First-principles data

Crystal & Symmetry & Case & Method & Remark & Result \\
\hline
intermetallic TiIrCu & Cmcm & - & HSE & - & lowest optical phonon at the zone centre (negative if imaginary) 48.28 cm⁻¹ \\
CdB2O4 & Cccm & uniaxially strained by -1.6% along [100] & GGA-PBEsol & - & lowest optical phonon at the zone centre (negative if imaginary) 43.08 cm⁻¹; mean electronic relative permittivity 3.531; long-wavelength refractive index (mean over directions) 1.879 \\
CsNaCd2Sb2 (cesium sodium cadmium antimonide) & P-3m1 & - & r²SCAN & - & lowest optical phonon at the zone centre (negative if imaginary) 44.28 cm⁻¹ \\
Pt2Mo-type MoNi2 & Immm & - & DFT-LDA & doubtful: it includes the strain energy of another functional's geometry & formation energy -0.1 eV/atom \\